pristine W(100), one impact of a neutral 8 eV He atom, normally incident, aimed 1.46 Å from one top-layer W atom and 1.59 Å from another, substrate temperature 0 K, depths relative to the highest substrate atom, negative above it by r²SCAN molecular dynamics (remark: one trajectory, not a mean) -> slab kinetic energy at 0.7 fs 0.00 eV, slab kinetic energy at 4 fs 0.00 eV, slab kinetic energy at 7.4 fs 0.00 eV, slab kinetic energy at 10.9 fs 0.00 eV, slab kinetic energy at 14.9 fs 0.02 eV, slab kinetic energy at 20.5 fs 0.15 eV
cubic NiAl (Pm-3m), [1-10] step on the (110) surface, unreconstructed single-layer step, vicinal (3 3 -1) surface, terrace width 8.6 Å, most stable edge termination in PBEsol at mid-range chemical potentials, lowest-coordinated atom 7-fold Al, excess of 0.5 Al atoms per period relative to bulk plus terraces, for the 10-fold coordinated Ni atom (cutoff 2.98 Å) by PBEsol -> atomic shift from the bulk-truncated position perpendicular to the vicinal plane (positive toward the vacuum) -0.11 Å, average bond length change relative to bulk -1.7 %, mean energy of the filled d states (E_F set to zero) -1.97 eV
aqueous [VO3(OH)]²⁻, tetrahedral, singlet by B3LYP-D4/C-PCM with no outer waters -> largest harmonic wavenumber 3797 cm-1
tetragonal Y3Au2 (P4/mbm), crystal structure from r2SCAN by r²SCAN+SOC + Boltzmann transport with a constant mean free path (remark: the same calculation in r2SCAN missed its lab check) -> low-field ordinary Hall constant at 295 K for a field applied along the a direction (positive if hole-like) 3.06 ×10⁻¹⁰ m³/C, low-field ordinary R_H (295 K, H ∥ c) 19.6 ×10⁻¹⁰ m³/C, directionally averaged low-field Hall coefficient R_0 at T = 295 K 8.56 ×10⁻¹⁰ m³/C
Cl-covered Si(001)-2×1, strained by −3.0% in its plane, reaction SiH4(g) + Cl* → H* + SiH3Cl(g) (exchange with a surface group; the two bonds swap partners) at a surface Si atom, surface cell area 2.22 nm² by transition-state theory on ωB97M-V//r²SCAN+rVV10 with a CCSD(T) cluster correction (remark: not checked against measurements) -> lg(r/s⁻¹) per free surface site, gas → TS, 1 Torr, 400 °C -10.3, lg(r/s⁻¹) per free surface site, gas → TS, 1 Torr, 600 °C -7.3, lg(r/s⁻¹) per free surface site, gas → TS, 1 Torr, 800 °C -5.3, lg(r/s⁻¹) per free surface site, gas → TS, 1 Torr, 1000 °C -3.9
a-In–Ga–Zn–O with cation ratio In:Ga:Zn = 2:2:1, O atom (bonded to 2 In and 1 Ga; 3.72 Å from the defect) at interstitial H (charge -1; as a hydroxyl; nearest metals In at 2.6 Å, In at 2.6 Å, In at 2.7 Å, Ga at 2.8 Å and In at 2.8 Å) by LAK on r²SCAN geometries (remark: such values missed their lab check; a learned potential made the glass; it may ionize in a larger cell; metals trap two of the electrons, and in HSE06 such forms are almost never as stable as charge +1) -> C_Q(¹⁷O) 4.03 MHz
gaseous WF5(NEtMe), name: (ethylmethylamido)pentafluorotungsten by ωB97X-D3(BJ) -> widest F–W–N angle 179 deg
step from cyclo[C(CHC)CHCHCHCH]* and O* (initial state) to cyclo[C(CHC)CCHCHCH]* and OH* (final state) on the Ru(0001) facet by harmonic transition-state theory on r²SCAN+rVV10//rev-vdW-DF2 (remark: the same calculation in rev-vdW-DF2 missed its lab check on barriers) -> log10 k_fwd (s⁻¹ per site, unit coverages) at 200 °C -7.7, log10 k_fwd (s⁻¹ per site, unit coverages) at 300 °C -4.1, log10 k_fwd (s⁻¹ per site, unit coverages) at 400 °C -1.6, log10 of the reverse rate constant in s⁻¹ at 300 °C, per site at unit coverages 7.4
trigonal V2N (P-31m), vacancy-assisted Co migration, on the V sublattice, in a pair with one V vacancy by r²SCAN -> QTAIM (Bader) net atomic charge of Co at the saddle point 0.06 e, magnetic moment of Co at the transition state 1.15 μ_B, V_rel (saddle point) -1.9 Å³, d_min(Co-N) at the TS 1.93 Å, d_min(Co-V) at the TS 2.34 Å
isolated neutral Ba–Bi atom pair, head-on impact, CM-frame energies, lowest electronic state obtained by scalar-relativistic r²SCAN (remark: not checked against measurements) -> r_min(E = 300 eV) 1.070 Å, r_min(E = 1000 eV) 0.798 Å, r_min(E = 3000 eV) 0.584 Å
Al0.75Sc0.25N (wurtzite), Ga content 50% of cation sites, no applied stress, one SQS realization with cell contents Ga24Sc12Al12N48 by r²SCAN+rVV10 (remark: this method missed its lab check) -> high-frequency relative permittivity ε_∞ perpendicular to c 5.36, electronic contribution-only relative permittivity ε_∞,33, 3 ∥ c 5.54
surface reaction MoO(OH)* + H* → MoO* + H2O* on the Si-terminated Mo3Si(110) surface by harmonic transition-state theory on rev-vdW-DF2 (remark: this method missed its lab check on barriers; the saddle is only one stage's, and another may be higher; DFT didn't follow the whole path) -> log10 k_fwd (s⁻¹ per site, unit coverages) at 200 °C 2.3, log10 k_fwd (s⁻¹ per site, unit coverages) at 300 °C 4.3, log10 k_fwd (s⁻¹ per site, unit coverages) at 400 °C 5.7, log10 of the reverse rate constant in s⁻¹ at 300 °C, per site at unit coverages 10.7
Ge–Ge oxidation in GeH2(OH)–GeH3 (Ge cluster model) by HO2⁻(aq), 3 additional explicit water molecules, 1 M etchant, single-step oxidation by PBE0-D3(BJ)/SMD//B3LYP-D4 (remark: this method missed its lab check; the change with temperature is unreliable; ωB97M-V's barriers for Ge and SiGe are far above those from measured etch rates) -> log10 of the per-bond transition state theory rate in s⁻¹ at 80 °C in 1 M etchant 0.8
180° polarization domain wall on (21-30) in wurtzite-structure AgI, IDB* domain wall, kink-to-kink distance 2½ cells, elementary step carried by the kinks already present by HSE06 on r²SCAN+rVV10 geometries (remark: not checked against measurements; a lower form on the path isn't counted) -> domain wall formation energy (DWE) 85.5 mJ/m²
amorphous InGaZnO4 after uptake of one water molecule (molecular, or dissociative to give two OH), at a site beside a void where it rests at charge 0 as two hydroxyls, with O bonded to Ga at 1.96 Å, Zn at 2.12 Å, In at 2.40 Å, and O bonded to Ga at 1.98 Å, Zn at 1.99 Å, Fermi level at the conduction band minimum, against water vapour by DD-PBE0 (remark: a learned potential made the glass; not checked against measurements, and a related check on crystals missed; without dispersion; one site in one model) -> defect formation energy E^f[X^q] for q = 0 -0.83 eV
a-TiO2 slab with 4.1 surface OH per nm², inhibitor layer of trimethoxy(propyl)silane (bound by Si(nPr)(OMe)3 + H* → SiC5H13O2* + CH4O), 1.46 nm² surface unit cell by r²SCAN+rVV10 (remark: this method missed its lab check on layers' densities and losses; one patch of a glass that a learned potential made; sensitive to the site) -> reaction energy per added molecule from 0 to 0.7 per nm² -1.25 eV, reaction energy per added molecule from 0.7 to 1.4 per nm² -0.94 eV, reaction energy per added molecule from 1.4 to 2 per nm² -0.61 eV, reaction energy per added molecule from 2 to 2.7 per nm² -0.20 eV
isolated neutral Lu–Au atom pair, in the lowest electronic state located by scalar-relativistic r²SCAN -> energy difference ΔE between the second-lowest and lowest electronic configurations found at a separation of 0.45 Å 0.40 eV, energy difference ΔE between the second-lowest and lowest electronic configurations found at a separation of 0.5 Å 0.79 eV, energy difference ΔE between the second-lowest and lowest electronic configurations found at a separation of 0.6 Å 0.01 eV, energy difference ΔE between the second-lowest and lowest electronic configurations found at a separation of 0.8 Å 0.78 eV, energy difference ΔE between the second-lowest and lowest electronic configurations found at a separation of 1.1 Å 0.86 eV, energy difference ΔE between the second-lowest and lowest electronic configurations found at a separation of 1.2 Å 0.52 eV
clean α-Al2O3(0001) slab, W atom (bonded to 4 N, and to 2 O of the surface) of intact adsorbed W(NtBu)2(NMe2)2, θ = 0.73 nm⁻² by PBEsol ΔSCF on r²SCAN+rVV10 geometries (remark: its lab check passed, but had no case like this; its calibration, in a metal, may not carry over; less sure, as electrons probably drifted into a level that the hole pulls down; less sure for a transition metal in a compound) -> W 4f7/2 binding energy (referenced to the vacuum level of the adsorbate-free surface, calibrated to one measured line) 39.45 eV
hydroxylated monoclinic HfO2(-111), with 2.3 terminal OH and 2.3 bridging OH per nm², recoil ejection of OH from the surface, OH recoiling as a unit along the outward normal, bound to the surface by 1 O–Hf bond, its O initially 0.57 Å below the uppermost atom, 1.31 nm² supercell at 0 K by HSE06 on r²SCAN geometries (remark: not checked against measurements) -> rigid separation energy of neutral OH from the surface (no atoms relaxed) 5.86 eV
the gas-phase dissociative ionization e⁻ + ZrF(OH) → Zr(OH) + F⁺ + 2 e⁻ by ωB97M-V//ωB97X-D3(BJ) (remark: not checked against measurements; a ground state's spin is unsure) -> thermochemical threshold at 0 K 24.00 eV
antiparallel bilayer SnSe2 with AbC AcB stacking, P_⊥ = 8 GPa, sites bottom → top, anions uppercase by optB86b-vdW (remark: not checked against measurements) -> valence band maximum with respect to the top-surface vacuum level -5.721 eV, CB edge position vs. top vacuum level -5.370 eV
monoclinic InAl7N8 (Cm), Zn substituting for In, ordered alloy by r²SCAN with HSE06 band edges (remark: a further charge may be stable; this method missed its lab check) -> most positive stable charge state 0.00 e, lowest charge state that is stable -1 e
the gas-phase dissociation GaMe2(CH2SiMe3) → GaMe(CH2SiMe3) + CH3 by ωB97M-V//ωB97X-D3(BJ) (remark: not checked against measurements) -> energy required to break the bond at T = 0 K 3.25 eV
the reaction CH3C* → CH3* + C* on Mo/N-terminated β-Mo2N(001) by r²SCAN+rVV10//rev-vdW-DF2 (remark: not checked against measurements) -> ΔE_r (each adsorbed species calculated separately) -0.21 eV
cubic Mo3Al (Pm-3n), substrate-free layer, 0.43 nm thick, parallel to the (100) plane, 3 atomic layers thick, Al/Mo-terminated on both sides, at 300 K, current parallel to the better-conducting in-plane <100> axis by r²SCAN (remark: not checked against measurements; magnetic here, unlike the bulk, perhaps spuriously; functionals differ widely on its moments) -> ballistic electrical conductance per unit transverse length 3.76 G₀/nm, area-normalized ballistic conductance 0.673 ×10¹⁵ S/m², ballistic conductance per area normalized to the bulk value 1.17, fraction of bulk conductivity at the same constant scattering time 0.933, majority-spin ballistic conductance fraction G_maj/(G_maj + G_min) 47 %
the reaction MoO2(CH3)Br* → MoO2Br* + CH3* on Mo(321) by rev-vdW-DF2 (remark: further bonds break past the saddle) -> TS Mo···C distance (bond cleavage) 2.74 Å, imaginary frequency of the transition state (magnitude, rigid slab) 120 cm-1, net Bader charge of the adsorbate at the transition state -2.13 e, ZPE correction to the forward barrier -0.01 eV
H-covered (000-1) surface of AlN, reaction SiH4(g) + H* → SiH3* + H2(g) (exchange with a surface group; the molecule's H atom bonds to the surface group's H atom, and the rest of the molecule stays on the surface) at a surface N atom, H on 3 of every 4 surface atoms, 1.00 nm² slab cell by RPBE//r²SCAN+rVV10 (remark: not checked against measurements) -> precursor-state adsorption energy before reaction (negative = bound) 0.09 eV, ΔE_rxn from the separated reactants to the separated products 0.19 eV, E(adsorbed products) − E(separated reactants), before desorption 0.21 eV, E_des (product) -0.01 eV
Mg in place of Li at the 180° domain wall on (11-20) in R3c LiNbO3, the Y wall, charge +1, defect at (0.25, 0.25, 0.25) of the non-polar parent's rhombohedral cell, one defect per 82 Å² of wall by r²SCAN on r²SCAN+rVV10 geometries (remark: not checked against measurements; uncorrected for its images' field, which can attract the wall) -> domain-wall step barrier through the defect, easier direction 0.478 eV, energy barrier for the domain wall to step through the defect in the harder direction 0.530 eV, overall energy barrier for the domain wall to pass the defect, easier direction 0.585 eV, E_a for domain-wall motion past the defect (overall, hard direction) 0.588 eV
rhombohedral LaAlO3, Sb substituting for La by r²SCAN -> shortest Sb–O bond length, q = +2 2.07 Å, distance of the Sb atom from the lattice site, charge +2 0.63 Å, shortest Sb–O bond length, q = 0 2.22 Å, distance of the Sb atom from the lattice site, charge 0 0.51 Å
first transition state in the aqueous oxidation of the Si-P bond of SiH2(OH)-PH2 (a cluster model of phosphorus-doped silicon) by peracetic acid, 3 further explicit waters, etchant at 1 mol/L, multistep oxidation; at this point: P-O forms and O-O breaks by ωB97M-V/SMD//B3LYP-D4 -> Wiberg bond index of the Si–P bond to the leaving group 0.91, central Si atomic charge (IAO) 1.02 e, intrinsic atomic orbital (IAO) charge of the departing phosphorus -0.03 e
cubic BN (F-43m), F substituting for N, 1e20 neutral defects per cm³ at 300 K, in the relaxation time approximation by PBEsol (partly with r²SCAN force constants) + T-matrix and Boltzmann transport (remark: the same calculation in r2SCAN missed its lab check; from a small supercell, whose images affect the defect strongly; rough, as a distortion around the defect is nearly unstable) -> frequency below which phonons carry 50% of the heat 8.7 THz, phonon mean-free-path threshold below which 50% of heat conduction occurs 200 nm
wet-etch reaction in which aqueous H2F3⁻ breaks the Ge-Ge bond of germanium modeled as a GeH2(GeH3)-GeH3 cluster, explicit solvation by 3 extra waters, 1 molar etchant, direct channel, not via an adduct by r²SCAN-D4/SMD//B3LYP-D4 (remark: this method missed its lab check; ωB97M-V's barriers for Ge and SiGe are far above those from measured etch rates) -> Gibbs free energy barrier at 25 °C (largest rise from the reactants or any preceding minimum) 141.4 kJ mol⁻¹, log10 of the per-bond transition state theory rate in s⁻¹ at 25 °C in 1 M etchant -12.0